Calculated properties

[WC] yttrium oxytungstate (P4₂/mnm), Y-site Ca, substituted fraction x = 1/8 (remark: doubtful): M_tot per cell = 0.158 μB, maximum site-projected spin moment = 0.022 μB
[PBEsol] CaMgSc₂Zn₄ (101̄0) (R3̄m), 5.4 Å slab: DOS within ~0.2 eV of E_F = 0.702 states/eV per atom
[r2SCAN] Ni2InSn3 (Pn-3m) (remark: doubtful): enthalpy of mixing ΔH_mix from the Fm3̄m end members NiSn₂ and NiIn₂ = -33.45 meV atom⁻¹
[PBEsol] Ti₄Co₅Ag (110) (P4/mmm), 4.2 Å slab: electron work function = 4.17 eV
[HSE06] ordered In₀.₂₅Ga₀.₅Al₀.₂₅P (P1), neutral antisite In on the Al sublattice, supercell of 48 atoms: calculated largest energy gap near the Fermi level = 2.007 eV, calculated HOMO-LUMO energy gap ΔE_HL = 2.007 eV
[r2SCAN+rVV10] CoTeI, neutral antisite Te on the I sublattice in a sheet, supercell of 36 atoms: electron work function = 5.42 eV
[r2SCAN] Sr₂Pd₄CuSi₃ (P4̄m2), Si-site Sb (4-fold site), substituted fraction x = 1/12: DOS within ~0.4 eV of E_F = 0.473 states/eV per atom
[PBEsol] Cd₂In₂O₅ (112̄0) (R3m), 3.5 Å slab: E_surf = 0.73 J m-2
[HSE06] In₂GaP₂Sb (010) (Imm2), 12.5 Å slab: calculated smallest direct gap = 1.360 eV
[r2SCAN] HgSb₂S₂Cl₂ (C2/m): formation energy from the elements = -0.51 eV/atom
[r2SCAN] Na₂Ga₂GeS₆ (Fdd2), neutral missing S atom (site 3 of 3), 44-atom supercell, elemental reference states: energy of formation = 1.82 eV
[HSE06] Ga₅AlN₃Sb₃ (010) (Cm), 5.6 Å slab: ionisation energy = 5.33 eV
[PET-OMat-S (machine-learned potential)] Mg₄ZrZn₅ (P4/mmm): formation energy from the elements = -0.13 eV/atom
[r2SCAN] RuPt (C2/m), Ni substituting for Pt, 1 in 18: DOS within ~0.4 eV of E_F = 0.993 states/eV per atom
[PBEsol] Ti₅Co₄Cu (P4/mmm): isotropic aggregate V_S = 2.432 km s⁻¹, Debye temperature derived from elastic moduli = 348.3 K
[PBEsol] Nb6ZrV2Cr3 (Cmmm): average distance d_avg from Zr to the 8 nearest atoms = 2.802 Å
[r2SCAN+SOC] CaIrGa₄ (001) (Pmma), 6.9 Å slab: DOS within ~0.2 eV of E_F = 0.718 states/eV per atom
[vdW-DF-cx] PdAu2Sn6 (C2/m), (100) surface, 20.2 Å film: DOS within ~0.2 eV of E_F = 0.462 states/eV per atom
[MACE-MPA-0 (machine-learned potential)] ZrNbSb (Pnma) (remark: without LO-TO splitting): highest optical phonon frequency at Γ = 228 1/cm
[r2SCAN+SOC] ScZnIn (P31m): DOS within ~0.4 eV of E_F = 0.587 states/eV per atom
[HSE06] K2BaMnV2O8 (P-3m1), neutral O vacancy (5-fold site), 28-atom cell: calculated largest energy gap near the Fermi level = 2.289 eV, calculated HOMO-LUMO energy gap ΔE_HL = 2.289 eV, M_tot per cell = 10 μB, maximum site-projected spin moment = 4.415 μB
[HSE06] Ag₂SiTe₃ (Cmc2₁): a-axis lattice constant = 13.23 Å, length of lattice vector b = 7.718 Å, unit cell dimension c = 7.202 Å, density ρ = 5.658 g/cc, average nearest-neighbor distance ⟨d_NN⟩ = 2.593 Å, shortest interatomic distance d_min = 2.477 Å
[MS-B86bl] Fe4AlSi3 (P4/mmm): DOS within ~0.4 eV of E_F = 0.406 states/eV per atom
[r2SCAN] Y2Ag2Sn (P4/mbm), (100) surface, 11.4 Å film: average nearest-neighbor distance ⟨d_NN⟩ = 2.914 Å, height difference between the highest and lowest nuclei in the film = 10.09 Å, shortest interatomic distance d_min = 2.773 Å